Simulation summary

r2SCAN+rVV10 gives CeTbAgS4 [Imma] an electron effective mass for density of states calculations of 28 m_e, a CB effective density of states at 300 K of 3.6e+21 per cm³, an energy distance from the lowest conduction band to the next of 0.00 eV, a hole effective mass of 1.8 m_e, a hole density-of-states effective mass of 5.8 m_e and a hole effective density of states (Nv) at 300 K of 3.5e+20 per cm³. r2SCAN+rVV10 predicts that C₁₆H₂₀CoO₁₀ [P-1, triclinic] has an electron effective mass for density of states calculations of 15 m_e, a CB effective density of states at 300 K of 1.4e+21 per cm³, a gap to the next-higher conduction band in the same spin channel of 0.64 eV, an energy of the opposite-spin conduction band minimum above the CBM of 0.68 eV, a hole effective mass of 35 m_e and a hole density-of-states effective mass of 8.6 m_e.